## isolated I⁰–Xe⁰ atom pair, lowest electronic state found, head-on collision, vs. center-of-mass energy
scalar-relativistic LDA results
remark: not checked against measurements
apsis of the collision at 1000 eV: 0.750 angstrom
apsis of the collision at 3000 eV: 0.537 angstrom

## amorphous HfO2 film surface with an areal OH density of 6.7/nm², reaction OH* + CF3C2H4SH → C3H4F3S* + H2O, 1.19 nm² surface unit cell, gas-phase pressure of 10 Pa
transition-state theory on rev-vdW-DF2//r²SCAN+rVV10 results
remark: this method missed its lab check on sticking probabilities; one patch of a glass that a learned potential made; with estimated vibrations
log10 of the rate constant from the adsorbed state in s⁻¹ at 250 °C: 12.7

## cubic LiAl (lithium aluminide) (Fd-3m), v_Al
RPBE + defect scattering theory results
remark: not checked against measurements; may not be converged with the cell's size; a host atom left its site as it relaxed
residual resistivity per atomic percent in the dilute limit: 60.9 μΩ cm per at.%

## trimethylsilylated α-cristobalite SiO2(101) (2.4 OSiMe3/nm², 2.4 OH/nm²), N atom (in a molecule with no bond to the surface; bonded to 2 H and C; accepting an H bond from O, donating 2 H bonds to O) of intact adsorbed aniline, adsorption density 0.61 nm⁻²
r²SCAN on r²SCAN+rVV10 geometries results
remark: one of several forms of this termination
atoms-in-molecules (AIM) charge on N in the ground state: -1.29 e
final-state partial charge on N from Bader analysis, including the charge of the core hole: -1.27 e
Bader electrons gained by the adsorbate upon core-hole creation (overestimates the charge transfer): 0.13

## gaseous SnMe(iPr), name: isopropyl(methyl)tin
ωB97M-V//ωB97X-D3(BJ) results
remark: not checked against measurements
adiabatic ionization energy: 7.30 eV

## Cl at the Σ3 (111)[1-10] symmetric tilt grain boundary in bcc Mo, most stable site, one solute atom per 0.69 nm²
r²SCAN results
nearest Mo neighbor distance of the Cl solute: 2.35 angstrom
net Bader charge of the Cl solute: -0.93 e
Voronoi volume of the Cl solute: 14.7 Å^3

## migration of the C atom deeper into Al3Ti at its Al-terminated (110) surface, 1.4 C nm⁻², initial state: lowest-energy site ≤ 2.15 Å deep, final state: lowest-energy site 2.15–4.3 Å deep
rev-vdW-DF2 results
remark: not checked against measurements; a whole plane shifted sideways, so it may depend on the slab's size
ν0(300 °C): 9e+12 s⁻¹

## zincblende gallium monoarsenide, Ba_Ga, charge state -1, Ba relaxed off-center
r²SCAN results
remark: rough, as an atom is too loosely held to be harmonic
on-site force constant of Ba along the softest direction: 4.4 eV/Å²
intermediate principal on-site spring constant k_mid of barium: 4.4 eV/Å²
largest eigenvalue of the on-site force-constant matrix of Ba: 10.8 eV/Å²

## amorphous Ta2O5 with one added Zn atom, q = +2, cell-to-cell mean
r²SCAN+rVV10 on r²SCAN geometries results
remark: not checked against measurements; a learned potential made the glass
barrier to diffuse 10 Å from its lowest-energy site: 1.38 eV

## freestanding (001)-oriented HfO2 thin film 6 cation layers thick, cut from the ferroelectric orthorhombic Pca2_1 phase, polar axis c, 1×2 cell, with 2 × (OH⁻ added on the positive face and H⁺ added on the negative face), doped with 1 Y for Hf and 1 interstitial H per 52 Å² cell, dopants in the outermost cation layer at the polarization's negative face
PBEsol on r²SCAN+rVV10 geometries results
remark: the same calculation in r2SCAN+rVV10 missed its lab check; includes a lasting rearrangement of the host with the dopants in the middle
E_seg (vs. film center, negative = favorable): -1.578 eV per Y

## bare Si(100) p(2x2) slab with tilted dimers, one impact of a neutral 25 eV He atom, incident along the normal, on a line that passes 1.79 Å from Si at the top and 0.84 Å from Si 1.4 Å below the top, slab at 0 K
r²SCAN molecular dynamics results
remark: one trajectory, not a mean
peak depth of the impinging He relative to the slab's highest atom (negative on the vacuum side): 7.81 angstrom
projectile–Si distance of closest approach: 0.98 angstrom
energy of the most energetic Si recoil in the target: 3.42 eV

## amorphous InGaZnO4 cooled from the melt at 270 K/ps, Ga atom (neighbours O at 1.84, 1.86, 2.09 and 2.16 Å; H at 1.66 Å; nearest metal In at 3.03 Å; 1.66 Å from the defect) at an O vacancy holding one H (charge +1; as H on metal; the missing O was bonded to 2 In and 1 Ga; nearest metals Ga at 1.9 Å, In at 2.3 Å, In at 2.6 Å, Zn at 2.8 Å and In at 3.1 Å)
HSE06 ΔSCF on r²SCAN geometries results
remark: not checked against measurements; a learned potential made the glass; without the cell's charged background, about 0.2 eV higher per unit of positive charge
Ga 2p core-level shift (CLS) from the mean Ga binding energy in the pristine film: 0.59 eV